Computed values

At the RPBE//rev-vdW-DF2 level, the reaction SiH2I* → SiHI* + H* on Si-terminated HfSi(210) (axes b < c < a) (remark: the barrier may be far too high, as the path may not begin at the reactant's lowest pose) shows an E$_{TS}$ − E$_{IS}$, with the adsorbed reactant as initial state of 0.45 eV.